DFT results

Task: estimate the r2SCAN+SOC result for TaWTi2C4 (P3m1).
Answer: V/N 11 A^3/atom

Q: What does HISS give for V3Cu2 (I4/mmm) (pressure: 9 GPa)?
A: The V/N is 12 A^3/atom.

Task: estimate the TM result for K2HfCl4Br2 (I4/m).
Answer: V/N 28 A^3/atom

Task: estimate the LDA+U result for Co3IrSb4Te4 (R3).
Answer: V/N 20 A^3/atom